Computed values

PtCaSi3 in No. 107 / r2SCAN meta-GGA / hyperbolic bandwidth: 0.00 eV / C* (CIE L*C*h): 8 / CIELAB L*: 74 / a*: 7 / b* component in CIE L*a*b* color space: -2 / plasma energy (minimum over polarisation directions): 4.28 eV